r²SCAN with HSE06 band edges run on CaGaO4B (#37), O interstitial (O_i) finished: ZPL energy for hole capture by the -1 charge state = 2.97 eV, reorganization energy for hole capture by the q = -1 defect = 2.25 eV
r²SCAN+rVV10 with HSE06 band edges run on Zn2CdMgSe4 (#121), Li substitutional on Cd (Li_Cd) (remark: further charges may be stable) finished: zero-phonon line (ZPL) for electron capture at q = 0 = 2.00 eV, Franck-Condon shift dFC for capture of an electron by a center of charge 0 = 0.46 eV, mean energy of the phonons coupled to electron capture by a center of charge 0 = 26 meV, lower bound on the Huang–Rhys factor S for electron capture in charge state 0 = 17.6, configuration-coordinate crossing-point barrier for electron capture by the 0 charge state = 1.28 eV, PL peak position for radiative electron capture by the 0 charge state = 1.54 eV
r²SCAN with HSE06 band edges run on YAM (Al2Y4O9), Al interstitial (Al_i) (remark: further charges may be stable) finished: ZPL energy for hole capture by the 0 charge state = 5.49 eV, reorganization energy for hole capture by the q = 0 defect = 1.19 eV, ⟨ħω⟩ (h⁺ capture, initial q = 0) = 64 meV, lower bound on the electron–phonon coupling strength (Huang–Rhys S) for hole capture at defect charge 0 = 18.4, classical barrier ΔEb for non-radiative hole capture in the 0 charge state = 3.88 eV, emission maximum assuming radiative hole capture by a center of charge 0 = 4.30 eV
r²SCAN with HSE06 band edges run on Ga5As3S3 (#25), Mg substitutional on Ga (Mg_Ga), site 2g at 0 0.35 0.03 (remark: further charges may be stable) finished: zero-phonon line (ZPL) for electron capture at q = 0 = 1.22 eV, Franck-Condon shift dFC for capture of an electron by a center of charge 0 = 0.57 eV, mean energy of the phonons coupled to electron capture by a center of charge 0 = 30 meV, lower bound on the Huang–Rhys factor S for electron capture in charge state 0 = 19.3, configuration-coordinate crossing-point barrier for electron capture by the 0 charge state = 0.18 eV, PL peak position for radiative electron capture by the 0 charge state = 0.65 eV